a-SiO2 (4.1 OH/nm²), MoCl5 adsorbed on a full inhibitor layer of 2,2,6,6-tetramethyl-3,5-heptanedione (enol) (bound by Hthd + OH* → C11H19O2* + H2O; 1.4 per nm²), 1.45 nm² periodic slab model by transition-state theory on r²SCAN+rVV10 (remark: not checked against measurements; one patch of a glass that a learned potential made; the reference layer relaxed to a lower form; the slab has a lower form; with estimated vibrations) -> Arrhenius activation energy of molecular desorption at 400 °C 0.51 eV, lg(A/s⁻¹) for desorption of the undissociated molecule, T = 400 °C 16.5, log10 k_des (k_des in s⁻¹) for desorption of the intact molecule at 250 °C 11.6, log10 k_des (k_des in s⁻¹) for desorption of the intact molecule at 400 °C 12.7
non-crystalline Si3N4 with 4.3 surface NH2 and 4.3 surface NH per square nanometer, Mo(CO)6 adsorbed on a full inhibitor layer of 1,2,4-triazole (bound by triazole + NH2* → C2H2N3* + NH3; 3.4 per nm²), 1.16 nm² periodic slab model by transition-state theory on rev-vdW-DF2//r²SCAN+rVV10 (remark: not checked against measurements; one patch of a glass that a learned potential made; the slab has a lower form; with estimated vibrations) -> Arrhenius activation energy of molecular desorption at 250 °C 0.42 eV, log10 k_des (k_des in s⁻¹) for desorption of the intact molecule at 150 °C 11.4, log10 k_des (k_des in s⁻¹) for desorption of the intact molecule at 250 °C 12.4, log10 k_des (k_des in s⁻¹) for desorption of the intact molecule at 350 °C 13.0
AlN(0001) with every outermost Al atom capped, 75% by NH2 and 25% by NH3, dicarbonyl(cyclopentadienyl)(ethyl)ruthenium adsorbed, 1.00 nm² periodic slab model by transition-state theory on optB88-vdW//r²SCAN+rVV10 (remark: not checked against measurements; the polar slab has an unscreened field) -> Arrhenius activation energy of molecular desorption at 250 °C 0.64 eV, log10 k_des (k_des in s⁻¹) for desorption of the intact molecule at 150 °C 10.1, log10 k_des (k_des in s⁻¹) for desorption of the intact molecule at 250 °C 11.6, log10 k_des (k_des in s⁻¹) for desorption of the intact molecule at 350 °C 12.6
clean Mo(110), bis(diethylamino)silane adsorbed on a full inhibitor layer of (dimethylamino)trimethylsilane (bound by SiMe3(NMe2) → SiC5H14N* + ½ H2; 2.0 per nm²), less one molecule per cell,, 1.54 nm² periodic slab model by transition-state theory on r²SCAN+rVV10 (remark: not checked against measurements; with estimated vibrations) -> Arrhenius activation energy of molecular desorption at 250 °C 3.46 eV, lg(A/s⁻¹) for desorption of the undissociated molecule, T = 250 °C 20.3, log10 k_des (k_des in s⁻¹) for desorption of the intact molecule at 150 °C -21.0, log10 k_des (k_des in s⁻¹) for desorption of the intact molecule at 250 °C -13.1, log10 k_des (k_des in s⁻¹) for desorption of the intact molecule at 350 °C -7.8
clean W(110), methoxo(methyl)bis(methylcyclopentadienyl)hafnium adsorbed on a full inhibitor layer of aniline (bound by aniline → C6H6N* + ½ H2; 2.0 per nm²), 1.48 nm² periodic slab model by transition-state theory on rev-vdW-DF2//r²SCAN+rVV10 (remark: not checked against measurements; with estimated vibrations) -> Arrhenius activation energy of molecular desorption at 250 °C 0.82 eV, log10 k_des (k_des in s⁻¹) for desorption of the intact molecule at 150 °C 9.0, log10 k_des (k_des in s⁻¹) for desorption of the intact molecule at 250 °C 10.9, log10 k_des (k_des in s⁻¹) for desorption of the intact molecule at 350 °C 12.1
a-Al2O3 (7.2 OH/nm²), (cyclopentadienyl)indium adsorbed, 1.11 nm² periodic slab model by transition-state theory on optB88-vdW//r²SCAN+rVV10 (remark: not checked against measurements; one patch of a glass that a learned potential made; the adsorbed molecule has a nearly broken bond; the slab has a lower form) -> Arrhenius activation energy of molecular desorption at 250 °C 1.00 eV, log10 k_des (k_des in s⁻¹) for desorption of the intact molecule at 150 °C 4.8, log10 k_des (k_des in s⁻¹) for desorption of the intact molecule at 250 °C 7.1, log10 k_des (k_des in s⁻¹) for desorption of the intact molecule at 350 °C 8.6, log10 k_des (k_des in s⁻¹) for desorption of the intact molecule at 450 °C 9.7
a-Ta2O5 (4.7 OH/nm²), MoCl5 adsorbed on a full inhibitor layer of acetic acid (bound by AcOH + OH* → C2H3O2* + H2O; 3.9 per nm²), less one molecule per cell,, 1.27 nm² periodic slab model by transition-state theory on rev-vdW-DF2//r²SCAN+rVV10 (remark: not checked against measurements; one patch of a glass that a learned potential made; the slab has a lower form; with estimated vibrations) -> Arrhenius activation energy of molecular desorption at 400 °C 1.41 eV, log10 k_des (k_des in s⁻¹) for desorption of the intact molecule at 250 °C 3.7, log10 k_des (k_des in s⁻¹) for desorption of the intact molecule at 400 °C 6.7, log10 k_des (k_des in s⁻¹) for desorption of the intact molecule at 550 °C 8.6
a-InGaZnO4 (6.9 OH/nm²), aniline adsorbed, 1.16 nm² periodic slab model by transition-state theory on optB88-vdW//r²SCAN+rVV10 (remark: not checked against measurements; one patch of a glass that a learned potential made; the slab has a lower form) -> Arrhenius activation energy of molecular desorption at 250 °C 1.03 eV, log10 k_des (k_des in s⁻¹) for desorption of the intact molecule at 150 °C 6.1, log10 k_des (k_des in s⁻¹) for desorption of the intact molecule at 250 °C 8.5, log10 k_des (k_des in s⁻¹) for desorption of the intact molecule at 350 °C 10.0, log10 k_des (k_des in s⁻¹) for desorption of the intact molecule at 450 °C 11.2
clean Ru(0001), bis(cyclopentadienyl)ruthenium adsorbed on a full inhibitor layer of aniline (bound by aniline → C6H6N* + ½ H2; 1.9 per nm²), 1.57 nm² periodic slab model by transition-state theory on r²SCAN+rVV10 (remark: not checked against measurements; with estimated vibrations) -> Arrhenius activation energy of molecular desorption at 250 °C 0.82 eV, lg(A/s⁻¹) for desorption of the undissociated molecule, T = 250 °C 16.3, log10 k_des (k_des in s⁻¹) for desorption of the intact molecule at 150 °C 6.5, log10 k_des (k_des in s⁻¹) for desorption of the intact molecule at 250 °C 8.4, log10 k_des (k_des in s⁻¹) for desorption of the intact molecule at 350 °C 9.6
clean Cu(111), HfCl4 adsorbed on a full inhibitor layer of hexafluoroacetylacetone (enol) (bound by Hhfac → C5HO2F6* + ½ H2; 2.7 per nm²), less one molecule per cell,, 1.48 nm² periodic slab model by transition-state theory on rev-vdW-DF2//r²SCAN+rVV10 (remark: not checked against measurements; with estimated vibrations) -> Arrhenius activation energy of molecular desorption at 250 °C 0.60 eV, log10 k_des (k_des in s⁻¹) for desorption of the intact molecule at 150 °C 9.7, log10 k_des (k_des in s⁻¹) for desorption of the intact molecule at 250 °C 11.1, log10 k_des (k_des in s⁻¹) for desorption of the intact molecule at 350 °C 12.0
bare TiSi2(001) in the C54 phase, tetrakis(dimethylamido)molybdenum adsorbed, 1.57 nm² periodic slab model by transition-state theory on optB88-vdW//r²SCAN+rVV10 (remark: not checked against measurements; the slab has a lower form) -> Arrhenius activation energy of molecular desorption at 250 °C 4.18 eV, log10 k_des (k_des in s⁻¹) for desorption of the intact molecule at 150 °C -25.7, log10 k_des (k_des in s⁻¹) for desorption of the intact molecule at 250 °C -16.1, log10 k_des (k_des in s⁻¹) for desorption of the intact molecule at 350 °C -9.7, log10 k_des (k_des in s⁻¹) for desorption of the intact molecule at 450 °C -5.0
bare TiN(100) surface, Mo(C6H6)2 adsorbed on a full inhibitor layer of acetic acid (bound by AcOH → C2H3O2* + ½ H2; 5.6 per nm²), 1.78 nm² periodic slab model by transition-state theory on optB88-vdW//r²SCAN+rVV10 (remark: not checked against measurements; a structure isn't fully relaxed; with estimated vibrations) -> Arrhenius activation energy of molecular desorption at 250 °C 0.57 eV, log10 k_des (k_des in s⁻¹) for desorption of the intact molecule at 150 °C 9.6, log10 k_des (k_des in s⁻¹) for desorption of the intact molecule at 250 °C 10.9, log10 k_des (k_des in s⁻¹) for desorption of the intact molecule at 350 °C 11.8
amorphous TiO2 with 4.1 OH per nm², butanethiol adsorbed, 1.46 nm² cell by transition-state theory on HSE06-D3(BJ)//r²SCAN+rVV10 (remark: not checked against measurements; one patch of a glass that a learned potential made) -> Arrhenius activation energy of molecular desorption at 250 °C 1.14 eV, log10 k_des (k_des in s⁻¹) for desorption of the intact molecule at 150 °C 3.9, log10 k_des (k_des in s⁻¹) for desorption of the intact molecule at 250 °C 6.6, log10 k_des (k_des in s⁻¹) for desorption of the intact molecule at 350 °C 8.3, log10 k_des (k_des in s⁻¹) for desorption of the intact molecule at 450 °C 9.6
amorphous Si2N2O (1.7 NH2/nm², 3.4 OH/nm², 3.4 NH/nm²), tricarbonyl(trimethylenemethane)ruthenium adsorbed, 1.18 nm² periodic slab model by transition-state theory on rev-vdW-DF2//r²SCAN+rVV10 (remark: not checked against measurements; one patch of a glass that a learned potential made; the slab has a lower form) -> Arrhenius activation energy of molecular desorption at 250 °C 0.52 eV, log10 k_des (k_des in s⁻¹) for desorption of the intact molecule at 150 °C 11.0, log10 k_des (k_des in s⁻¹) for desorption of the intact molecule at 250 °C 12.2, log10 k_des (k_des in s⁻¹) for desorption of the intact molecule at 350 °C 13.0
a-HfO2 (6.7 OH/nm²), hexanethiol adsorbed, 1.19 nm² periodic slab model by transition-state theory on r²SCAN+rVV10 (remark: not checked against measurements; one patch of a glass that a learned potential made) -> Arrhenius activation energy of molecular desorption at 250 °C 1.13 eV, lg(A/s⁻¹) for desorption of the undissociated molecule, T = 250 °C 18.2, log10 k_des (k_des in s⁻¹) for desorption of the intact molecule at 150 °C 4.6, log10 k_des (k_des in s⁻¹) for desorption of the intact molecule at 250 °C 7.2, log10 k_des (k_des in s⁻¹) for desorption of the intact molecule at 350 °C 9.0, log10 k_des (k_des in s⁻¹) for desorption of the intact molecule at 450 °C 10.2
bare Co(0001), bis(ethylcyclopentadienyl)ruthenium adsorbed on a full inhibitor layer of (dimethylamino)trimethylsilane (bound by SiMe3(NMe2) → SiC5H14N* + ½ H2; 2.0 per nm²), less one molecule per cell,, 1.47 nm² cell by transition-state theory on optB88-vdW//r²SCAN+rVV10 (remark: not checked against measurements; with estimated vibrations) -> Arrhenius activation energy of molecular desorption at 250 °C 1.39 eV, log10 k_des (k_des in s⁻¹) for desorption of the intact molecule at 150 °C 1.7, log10 k_des (k_des in s⁻¹) for desorption of the intact molecule at 250 °C 4.9, log10 k_des (k_des in s⁻¹) for desorption of the intact molecule at 350 °C 7.0
OH-terminated a-WO3 (4.1 OH/nm²) as a model for tungsten native oxide, tricarbonyl(trimethylenemethane)ruthenium adsorbed on a full inhibitor layer of butylphosphonic acid (bound by BuPO3H2 + OH* → PC4H10O3* + H2O; 1.4 per nm²), 1.46 nm² periodic slab model by transition-state theory on HSE06-D3(BJ)//r²SCAN+rVV10 (remark: not checked against measurements; one patch of a glass that a learned potential made; with estimated vibrations) -> Arrhenius activation energy of molecular desorption at 250 °C 0.72 eV, log10 k_des (k_des in s⁻¹) for desorption of the intact molecule at 150 °C 9.0, log10 k_des (k_des in s⁻¹) for desorption of the intact molecule at 250 °C 10.7, log10 k_des (k_des in s⁻¹) for desorption of the intact molecule at 350 °C 11.7
Cu2O(100) with 5.6 bridging OH per nm² (a model of copper's native oxide), acetic acid adsorbed, 1.43 nm² cell by transition-state theory on r²SCAN+rVV10 (remark: not checked against measurements) -> Arrhenius activation energy of molecular desorption at 250 °C 0.85 eV, lg(A/s⁻¹) for desorption of the undissociated molecule, T = 250 °C 17.3, log10 k_des (k_des in s⁻¹) for desorption of the intact molecule at 150 °C 7.2, log10 k_des (k_des in s⁻¹) for desorption of the intact molecule at 250 °C 9.1, log10 k_des (k_des in s⁻¹) for desorption of the intact molecule at 350 °C 10.4, log10 k_des (k_des in s⁻¹) for desorption of the intact molecule at 450 °C 11.3
GaN(0001) with every outermost Ga atom capped, 75% by OH and 25% by H2O, aniline adsorbed, 1.05 nm² periodic slab model by transition-state theory on rev-vdW-DF2//r²SCAN+rVV10 (remark: not checked against measurements; the polar slab has an unscreened field; the slab has a lower form) -> Arrhenius activation energy of molecular desorption at 250 °C 0.57 eV, log10 k_des (k_des in s⁻¹) for desorption of the intact molecule at 150 °C 10.7, log10 k_des (k_des in s⁻¹) for desorption of the intact molecule at 250 °C 12.0, log10 k_des (k_des in s⁻¹) for desorption of the intact molecule at 350 °C 12.9
hydroxylated m-ZrO2(-111) with 4.5 bridging OH/nm², RuO4 adsorbed, 1.33 nm² periodic slab model by transition-state theory on rev-vdW-DF2//r²SCAN+rVV10 (remark: not checked against measurements; includes a rearrangement of the surface) -> Arrhenius activation energy of molecular desorption at 250 °C 0.99 eV, log10 k_des (k_des in s⁻¹) for desorption of the intact molecule at 150 °C 5.5, log10 k_des (k_des in s⁻¹) for desorption of the intact molecule at 250 °C 7.8, log10 k_des (k_des in s⁻¹) for desorption of the intact molecule at 350 °C 9.3, log10 k_des (k_des in s⁻¹) for desorption of the intact molecule at 450 °C 10.4